Simulation summary

formula & space group & system & theory & net magnetic moment of the simulation cell (spin only) [μB] & largest local spin magnetic moment μ_spin [μB] \\
\hline
RbSr₂O₆I & R3̄ & Te(I) center, 1/4 substitution & LDA & 0.997 & 0.118 \\
scheelite-type CaMoO4 & I41/a & Lu substituting for Ca, 25% Lu & optPBE-vdW & 0.999 & 0.299 \\